{"formula": "Zn₂SnSe₄", "sg": "No. 111", "xc": "PET-MAD-S 1.6 (machine-learned potential)", "bulk modulus B0 [GPa]": 42}
{"formula": "CuAgCdGeS₃Se", "sg": "No. 1", "xc": "LC-ωPBE", "bulk modulus B0 [GPa]": 73}